Calculated properties

r2SCAN with HSE06 band edges gives W on Ta's site in CaAlTaO5 (C2/c) (remark: further charges may be stable) an E_ZPL (hole capture, initial charge 0) of 4.05 eV, a d_FC (hole capture, initial charge state 0) of 1.22 eV, a ⟨ħω⟩ (h⁺ capture, initial q = 0) of 85 meV, a classical activation barrier to radiationless hole capture at a centre of charge 0 of 1.64 eV, a PL peak position for radiative hole capture by the 0 charge state of 2.83 eV and an emission bandwidth at 300 K for hole capture by a center of charge 0 of 0.79 eV.
r2SCAN+rVV10 predicts that orthorhombic AuTe2I (Pmma) has a principal EFG component V_zz at the Au site of 17.9 ×10²¹ V/m², a quadrupole asymmetry parameter for gold of 0.32, an abs(C_Q) for Au of 237 MHz and a highest nuclear quadrupole resonance frequency of gold of 121 MHz.
DFT-r2SCAN predicts that iridium-193 Mössbauer spectra of hexagonal La3Mg3IrPt2 (P-62m) has an electric quadrupole splitting at the iridium nucleus of 0.50 mm/s, a principal EFG component V_zz at the Ir site of 3.27 ×10²¹ V/m² and a quadrupole asymmetry parameter for iridium of 0.00.
r2SCAN with HSE06 band edges predicts that a W atom occupying a Ta lattice site (W_Ta) in cubic double perovskite Ba2ScTaO6 (remark: further charges may be stable) has an E_ZPL (hole capture, initial charge 0) of 3.86 eV.